Calculated properties

crystal	space group	system	theory	G0W0(HSE06) quasiparticle gap including SOC [eV]	CBM spin splitting (G0W0+SOC, HSE06 starting point) [eV]	separation between the CBM and the lowest empty d state in spin-orbit-corrected one-shot GW starting from HSE06 [eV]
CdFeF4	I4_1/a	start: HSE06	spin-polarised G0W0 from HSE06 (with PBE+U's spin-orbit coupling added)	4.02	0.00	2.66
rhombohedral La2NiMnO6	R-3	start: HSE06	spin-polarised G0W0 from HSE06 (with PBE+U's spin-orbit coupling added)	3.30	0.82	0.00